DFT results

HfO2 on In3GaZn2O8 (both amorphous), O vacancy with added 2 H (charge +2; 1.3 Å into the amorphous In3GaZn2O8 from the interface; nearest its centre are In at 0.5 Å, O at 1.8 Å and O at 1.9 Å) in a stack by PBEsol on HSE06 geometries (remark: atoms' shifts narrowly missed their lab check; one small model of the interface) -> defect-induced O 1s core-level binding-energy shift without final-state effects, for an individual atom 3.4 Å from the defect centre 0.44 eV, defect-induced O 1s core-level binding-energy shift without final-state effects, for an individual atom 3.5 Å from the defect centre 0.36 eV, defect-induced O 1s core-level binding-energy shift without final-state effects, for an individual atom 3.7 Å from the defect centre 1.12 eV, defect-induced In 3d core-level binding-energy shift without final-state effects, for an individual atom 3.8 Å from the defect centre 0.51 eV, defect-induced Ga 2p core-level binding-energy shift without final-state effects, for an individual atom 3.8 Å from the defect centre 0.70 eV, initial-state ΔBE(O 1s) due to the defect (single atom, lower ΔBE of 2 site types 3.9 Å from defect center) 0.27 eV
orthorhombic Hf0.5Zr0.5O2(100) slab supported on non-crystalline SiO2, O vacancy with 2 Al in place of Zr and Hf beside it (charge -2; 0.8 Å into the orthorhombic Hf0.5Zr0.5O2 from the interface; nearest its centre are Al at 1.9 Å, O at 1.9 Å and Al at 2.2 Å) in a stack by PBEsol on HSE06 geometries (remark: atoms' shifts narrowly missed their lab check; one small model of the interface; the alloy is an ordered stand-in; includes a wider rearrangement of the stack; atoms move off their sites) -> defect-induced O 1s core-level binding-energy shift without final-state effects, for an individual atom 1.9 Å from the defect centre -1.03 eV, defect-induced O 1s core-level binding-energy shift without final-state effects, for an individual atom 2.2 Å from the defect centre 0.01 eV, defect-induced O 1s core-level binding-energy shift without final-state effects, for an individual atom 2.3 Å from the defect centre -0.41 eV, initial-state ΔBE(O 1s) due to the defect (single atom, lower ΔBE of 2 site types 2.5 Å from defect center) -0.61 eV, defect-induced O 1s BE shift without final-state effects (one atom 2.5 Å from the defect center, higher signed value of the 2 site types there) 0.17 eV, defect-induced O 1s core-level binding-energy shift without final-state effects, for an individual atom 2.6 Å from the defect centre -0.44 eV
SiO2/4H-SiC stack with (0001) and (000-1) interfaces, Si dangling bond (backed by three C) with P in place of the Si (charge 0; 0.6 Å into the 4H-SiC from the interface at the Si face (0001) of 4H-SiC; nearest its centre are P at 0.0 Å, C at 1.9 Å and C at 1.9 Å) in a stack by PBEsol on HSE06 geometries (remark: atoms' shifts narrowly missed their lab check; one small model of the interface) -> defect-induced O 1s core-level binding energy shift (initial-state approximation, mean of 3 atoms at 3.1 Å from the defect centre) -0.04 eV, mean defect-induced initial-state ΔEB(Si 2p) over 2 atoms 3.2 Å from the defect's centre (3rd highest of 3 groups there) -0.06 eV, defect-induced ΔEB(Si 2p) (initial state, one atom 3.2 Å from the defect center, 2nd highest of 3 distinct values there) -0.01 eV, defect-induced initial-state Si 2p binding-energy shift for one atom 3.2 Å from the defect center (highest value among 3 site types at that distance) 0.05 eV, defect-induced Si 2p core-level binding-energy shift without final-state effects, for an individual atom 3.3 Å from the defect centre 0.09 eV, defect-induced O 1s core-level binding-energy shift without final-state effects, for an individual atom 3.4 Å from the defect centre 0.02 eV
TiN(111)/o-Hf0.5Zr0.5O2/TiN(111) capacitor with 5.6 excess O atoms/nm², Mg on Hf's site (3.0 Å into the orthorhombic Hf0.5Zr0.5O2 from the electrode's outer plane that the polarization points towards; nearest its centre are Mg at 0.0 Å, O at 2.0 Å and O at 2.1 Å) in a stack by PBEsol on r2SCAN geometries (remark: atoms' shifts narrowly missed their lab check; one small model of the interface; the oxide has a head-to-head domain wall) -> defect-induced O 1s core-level binding energy shift (initial-state approximation, mean of 2 atoms at 3.6 Å from the defect centre) -0.11 eV, defect-induced Ti 2p core-level binding-energy shift without final-state effects, for an individual atom 3.7 Å from the defect centre 0.09 eV
HfO2 on SiO2 (both amorphous), interstitial H (charge +1; 0.9 Å into the amorphous SiO2 from the interface; nearest its centre are H at 0.0 Å, O at 1.0 Å and O at 1.7 Å) in a stack by PBEsol on HSE06 geometries (remark: atoms' shifts narrowly missed their lab check; one small model of the interface) -> defect-induced O 1s core-level binding-energy shift without final-state effects, for an individual atom 1.0 Å from the defect centre 2.15 eV, defect-induced O 1s core-level binding-energy shift without final-state effects, for an individual atom 1.7 Å from the defect centre 0.88 eV, defect-induced Si 2p core-level binding-energy shift without final-state effects, for an individual atom 2.2 Å from the defect centre 0.93 eV, defect-induced Si 2p core-level binding-energy shift without final-state effects, for an individual atom 2.6 Å from the defect centre 0.37 eV, defect-induced O 1s core-level binding-energy shift without final-state effects, for an individual atom 2.8 Å from the defect centre 0.27 eV, initial-state ΔBE(O 1s) due to the defect (single atom, lower ΔBE of 2 site types 2.9 Å from defect center) 0.32 eV
1L MoS2 covered by amorphous HfO2, O dangling bond (backed by three Hf) (charge -1; 1.5 Å into the amorphous HfO2 from the interface; nearest its centre are O at 0.0 Å, Hf at 2.1 Å and Hf at 2.2 Å) in a stack by PBEsol on HSE06+D3(BJ) geometries (remark: atoms' shifts narrowly missed their lab check; one small model of the interface) -> defect-induced O 1s core-level binding-energy shift without final-state effects, for an individual atom 3.8 Å from the defect centre -0.13 eV, defect-induced O 1s core-level binding-energy shift without final-state effects, for an individual atom 3.9 Å from the defect centre -0.22 eV
Al2O3 on InGaZn4O7 (both amorphous), O vacancy with added N (charge +4; spin moment 1 μB; 1.7 Å into the amorphous InGaZn4O7 from the interface; nearest its centre are N at 0.0 Å, O at 1.3 Å and O at 1.3 Å) in a stack by PBEsol on HSE06 geometries (remark: atoms' shifts narrowly missed their lab check; one small model of the interface; includes a wider rearrangement of the stack; atoms move off their sites) -> initial-state ΔBE(O 1s) due to the defect (single atom, lower ΔBE of 2 site types 1.3 Å from defect center) 2.57 eV, defect-induced O 1s BE shift without final-state effects (one atom 1.3 Å from the defect center, higher signed value of the 2 site types there) 2.90 eV, defect-induced Zn 2p core-level binding-energy shift without final-state effects, for an individual atom 2.0 Å from the defect centre 0.94 eV, defect-induced O 1s core-level binding-energy shift without final-state effects, for an individual atom 2.6 Å from the defect centre 0.38 eV, defect-induced Zn 2p core-level binding-energy shift without final-state effects, for an individual atom 2.8 Å from the defect centre 0.85 eV, defect-induced Al 2p core-level binding-energy shift without final-state effects, for an individual atom 2.8 Å from the defect centre 0.81 eV
amorphous HfO2 on amorphous InGaZnO4, O vacancy with added 2 H (charge +4; 5.5 Å into the amorphous InGaZnO4 from the interface; nearest its centre are H at 1.5 Å, O at 1.9 Å and Ga at 1.9 Å) in a stack by PBEsol on HSE06 geometries (remark: atoms' shifts narrowly missed their lab check; one small model of the interface; includes a wider rearrangement of the stack; atoms move off their sites; the passivant doesn't stay bonded at the defect) -> defect-induced O 1s core-level binding-energy shift without final-state effects, for an individual atom 2.5 Å from the defect centre 0.60 eV, defect-induced Ga 2p core-level binding-energy shift without final-state effects, for an individual atom 2.5 Å from the defect centre 1.14 eV, initial-state ΔBE(O 1s) due to the defect (single atom, lower ΔBE of 2 site types 3.2 Å from defect center) 0.72 eV, defect-induced O 1s BE shift without final-state effects (one atom 3.2 Å from the defect center, higher signed value of the 2 site types there) 0.82 eV, defect-induced O 1s core-level binding-energy shift without final-state effects, for an individual atom 3.4 Å from the defect centre 1.31 eV, defect-induced Zn 2p core-level binding-energy shift without final-state effects, for an individual atom 3.5 Å from the defect centre 0.39 eV